Calculated properties

r2SCAN+U gives monoclinic CaLaMnTiO6 (Pc, No. 7) a spacing between the uppermost valence band and the next one of like spin of 0.00 eV.
r2SCAN+rVV10 gives monoclinic C10H6Cu3N16O4 (P2_1/c, No. 14) a spacing between the uppermost valence band and the next one of like spin of 0.00 eV.
r2SCAN+rVV10 predicts that K2TlUS4 (P2/m) has a spacing between the uppermost valence band and the next one of like spin of 0.11 eV.
r²SCAN gives beta-copper(II) pyrophosphate (C2/m, No. 12) a spacing between the uppermost valence band and the next one of like spin of 0.15 eV.
r²SCAN gives orthorhombic Gd2W2O9 (Cmcm, No. 63) a spacing between the uppermost valence band and the next one of like spin of 0.00 eV.
r2SCAN+U gives YFe3(BO3)4 (P3121) a spacing between the uppermost valence band and the next one of like spin of 0.00 eV.
r²SCAN predicts that triclinic AgOF (P-1, No. 2) has a spacing between the uppermost valence band and the next one of like spin of 0.01 eV.
r2SCAN+U predicts that monoclinic Co3Mn(PO4)4 (Pm, No. 6) has a spacing between the uppermost valence band and the next one of like spin of 0.51 eV.